First-principles data

formula; symmetry; theory; shear modulus G [GPa]; modulus of elasticity [GPa]
InN; F-43m; r2SCAN; 55; 145
SrB2O4; Pbcn; r2SCAN; 39; 100